the reaction CO2* → CO* + O* on Si-terminated tetragonal WSi2(112) | harmonic transition-state theory on r2SCAN+rVV10//rev-vdW-DF2 (remark: the same calculation in rev-vdW-DF2 missed its lab check on barriers; the surface itself rearranges) | base-10 logarithm of the per-site reverse rate constant in s⁻¹ at 300 °C and unit coverages 6.5